Formula; Method; Result
rhombohedral Ca2PI(0001) grown on rhombohedral Bi2Te2Se(0001); r2SCAN+rVV10; "W_sep 0.152 J/m2; smallest cross-interface atomic separation 3.97 Å; interface dipole -0.102 eV"
Ga0.5In0.5P/In0.375Al0.625As0.875P0.125 heterojunction, coherently strained to (001)-oriented GaAs; HSE06 with spin–orbit coupling; "conduction band offset (second layer relative to the first layer) 0.0371 eV; valence band offset (first layer relative to the second layer) -0.217 eV; calculated energy gap of the first layer 1.94 eV; calculated energy gap of the second layer 1.76 eV"